Calculated properties

Compound; Symmetry; System; Theory; Remark; Result
rock-salt LaSe; Fm-3m; neutral Se vacancy, 32-atom cell, Se-rich; PET-OMat-S (machine-learned potential); -; formation energy 4.52 eV
ordered In0.5Al0.5P0.5As0.5 (11-20); R3m, rhombohedral; film thickness 10.1 Å; HSE06 hybrid DFT; -; calculated smallest direct gap 1.995 eV
Nb-Ru-Al compound NbRuAl2; I-4m2, tetragonal; -; GGA-PBE; doubtful: it includes the strain energy of another functional's geometry; formation energy -0.35 eV per atom
beryllium cadmium mercury telluride Be2Cd2HgTe5; R3m, rhombohedral; -; PET-OMAD-S (machine-learned potential); -; lowest optical phonon at the zone centre (negative if imaginary) 16.95 cm⁻¹
hafnium platinum sulfide HfPtS4; P2/m, monoclinic; -; PBE+D3(BJ); -; volume 19.7 Å³ per atom
chalcopyrite ZnGeP2; I-42d; neutral Zn-on-Ge antisite, 32-atom cell, from the pure elements; r2SCAN meta-GGA; doubtful: it includes the strain energy of another functional's geometry; formation energy 1.13 eV
GaTeCl; Pnnm, orthorhombic; -; GLLB-SC; -; calculated band gap 3.24 eV
ordered Sn0.75Si0.25O2; C2/m, monoclinic; neutral V_Sn defect (site 2 of 2), supercell of 36 atoms; GGA-PBEsol; -; "net spin moment of the cell 3.95 μB; largest spin moment on one atom 0.603 μB"